r²SCAN predicts that Ag₂Sn₃Sr₂ (#63) has a V/N of 27.6 A^3/atom.
r²SCAN predicts that W2RhB2 (P4/mbm) has a magnitude of the B quadrupole coupling constant of 0.061 MHz and a highest pure quadrupole resonance frequency of boron of 0.035 MHz.
r2SCAN + spin-orbit coupling predicts that C₁₆H₄₀As₂N₂Se₆ (#2) has a spin splitting of the valence band of 0.00 meV, a valence-band spin-splitting coefficient α of 0.00 eV Å, a spin splitting ΔCB of 0.00 meV and a k-linear conduction-band spin-splitting coefficient of 0.00 eV Å.
r2SCAN+rVV10 gives BeKPuSe₃ (#11) a magnetic moment of 0.83 μ_B/atom.